Computed values

* the reaction CH2CHCHC* → CHCHCHC* + H* on Al-terminated θ-CuAl2(001): rev-vdW-DF2 (remark: not checked against measurements) ΔE_rxn (species adsorbed separately) 0.67 eV
* CHNH* → CNH* + H* on the Si-terminated CoSi2(111) surface: rev-vdW-DF2 (remark: not checked against measurements) ΔE_rxn (species adsorbed separately) 0.55 eV
* dissociation of adsorbed CoH(PF3)3 into adsorbed Co(PF3)3 and H on the Co/Si-terminated CoSi(100) surface: rev-vdW-DF2 (remark: this method puts whole depositions too far uphill) ΔE_rxn (species adsorbed separately) 0.01 eV
* bare Ru(0001), reaction RuO4 → RuO3* + O* at a full inhibitor layer of pyridine (bound by pyridine → pyridine*; 2.5 per nm²), 1.57 nm² cell: optB88-vdW//r2SCAN+rVV10 (remark: not checked against measurements; other bonds change too) final-state energy with products adsorbed, relative to reactants at infinite separation -3.09 eV
* the reaction SiHN(CH3)2* → N(CH3)2* + SiH* on Mo(110): optB88-vdW//rev-vdW-DF2 (remark: not checked against measurements) ΔE_rxn (species adsorbed separately) -0.38 eV
* the reaction H2* + F* → HF* + H* on Al-terminated γ-TiAl(110): optB88-vdW//rev-vdW-DF2 (remark: not checked against measurements) ΔE_rxn (species adsorbed separately) 0.81 eV
* clean GaAs(001) β2(2×4), reaction 2 P (top layer) → P2(g) + a dimer vacancy (desorption of a group V dimer) at the two atoms of one dimer (bare P and bare P), dimer of the uppermost layer, lateral cell area of 2.55 nm²: RPBE//r2SCAN+rVV10 (remark: not checked against measurements) energy of reaction to the separated products 2.18 eV
* reaction Ni(tmeda)* → Ni(CH3N(CH3)CH2CHN(CH3)CH3)* + H* on Ni(111), tmeda: tetramethylethylenediamine: rev-vdW-DF2 (remark: this method puts whole depositions too far uphill) ΔE_rxn (species adsorbed separately) 0.45 eV
* elementary step Rh(CH2CHCH2)(CO)* + * → Rh(CO)* + CH2CHCH2* on Rh(111): RPBE//rev-vdW-DF2 (remark: this method puts whole depositions too far uphill) ΔE_rxn (species adsorbed separately) 0.37 eV
* hydroxylated α-Al2O3(0001), with 15.3 bridging OH per nm², reaction O-H* + O-Hf(NEtMe)3* → (O)2Hf(NEtMe)2* + HNEtMe (later ligand exchange; following O-H* + Hf(NEtMe)4 → O-Hf(NEtMe)3* + HNEtMe; the grafted Hf is bonded to one O and two OH of the surface), 1.37 nm² cell: rev-vdW-DF2//r2SCAN+rVV10 (remark: not checked against measurements) energy of reaction to the separated products 0.61 eV, E_rxn to the isolated products, best site sampled 0.07 eV, energy of reaction to the adsorbed products (desorption not included) -0.31 eV, E_des (product) 0.92 eV
* reaction WCp2* → W(Cp)* + (Cp)* on W(110): rev-vdW-DF2 (remark: this method puts whole depositions too far uphill) ΔE_rxn (species adsorbed separately) 0.12 eV
* SiO2(101) surface (α-cristobalite) bearing 4.9 OH/nm² as single silanols, reaction Y-O-H* + Hf(NMe2)4 → Y-O-Hf(NMe2)3* + HNMe2 (next cycle's ligand exchange; following O-H* + YCp3 → O-Y(C5H5)2* + CpH and then O-Y(C5H5)2* + H2O → O-Y(C5H5)(OH)* + CpH and then O-Y(C5H5)(OH)* + H2O → O-Y(OH)2* + CpH; the grafted Y is bonded to three O and one OH of the surface), surface cell area 1.63 nm²: HSE06-D3(BJ)//r2SCAN+rVV10 (remark: not checked against measurements; a surface group had already gained or lost an atom, unlike in the equation; other bonds change too; the reference surface relaxed to a lower form; the starting fragment isn't quite the equation's) reaction energy with both reactants and products at infinite separation -2.97 eV
* Cu2O(100) with 5.6 bridging OH per nm² (a model of copper's native oxide), reaction Mo(MeCp)(CO)2(NO) → Mo(MeCp)(CO)(NO)* + CO (Mo(MeCp)(CO)2(NO) = dicarbonyl(methylcyclopentadienyl)(nitrosyl)molybdenum), 1.43 nm² cell: HSE06-D3(BJ)//r2SCAN+rVV10 (remark: not checked against measurements) final-state energy with products adsorbed, relative to reactants at infinite separation 0.39 eV, reaction energy to the fully separated products, referenced to the separated reactants 0.30 eV, byproduct desorption energy, E_des -0.10 eV
* surface reaction cyclo[CH2CH2CH2CH2CH2CH](ads) → cyclo[CH2CH2CH2CH2CHCH](ads) + H(ads) on Ir(211): rev-vdW-DF2 (remark: not checked against measurements) ΔE_rxn (species adsorbed separately) -0.74 eV
* amorphous TiO2 with 4.1 OH per nm², reaction [C2H5O]* + MoO2Cl2 → Cl* + [C2H5O]MoO2Cl at a full inhibitor layer of ethanol (bound by EtOH + OH* → C2H5O* + H2O; 4.1 per nm²), less one molecule per cell,, 1.46 nm² cell: HSE06-D3(BJ)//r2SCAN+rVV10 (remark: not checked against measurements; in the adsorbed product the ligand only bridges to the surface; one patch of a glass that a learned potential made) final-state energy with products adsorbed, relative to reactants at infinite separation -1.55 eV
* Langmuir–Hinshelwood step RhCl(CO)2* + SiCl3* → Rh(CO)2* + SiCl4* on the Si termination of RhSi(011) (structure type MnP, lattice constants b < a < c): RPBE//rev-vdW-DF2 (remark: this method puts whole depositions too far uphill) ΔE_rxn (species adsorbed separately) -0.03 eV